| compound | space group | case | method | remark | result |
|---|---|---|---|---|---|
| NbC | Fm-3m | substitutional Cu on the C site | optB86b-vdW on r²SCAN geometries | not checked against measurements | Cu impurity formation energy, referenced to bulk Cu and diamond 2.46 eV |
| gas-phase dissociative ionization e⁻ + AlMe2(NiPr2) → AlMe2⁺ + NiPr2 + 2 e⁻ | - | - | ωB97M-V//ωB97X-D3(BJ) | not checked against measurements | thermodynamic threshold energy at 0 K 10.07 eV |
| Sb-doped SnO2 (P42/mnm, 6.25% of Sn sites substituted, 1.7×10²¹ cm⁻³) | - | periodic dopants in charge state q = 0, undoped lattice parameters from r2SCAN, w/o SOC | HSE06 on r²SCAN geometries | not checked against measurements | electron–dopant coupling strength (RMS matrix element × cell volume, Δk = 0.82 Å⁻¹, 1.90 eV from the CB edge) 100 eV Å³ |
| a-HfO2 with a surface OH coverage of 6.7 per nm² | - | reaction Hacac → acac* + H* (by O-H scission; Hacac = acetylacetone (enol)), 1.19 nm² periodic slab model | HSE06-D3(BJ)//r²SCAN+rVV10 | r2SCAN+rVV10 missed its lab check on barriers; one patch of a glass that a learned potential made | activation energy E_a referenced to the adsorbed state 0.29 eV; E_TS − E(separated reactants) -1.17 eV |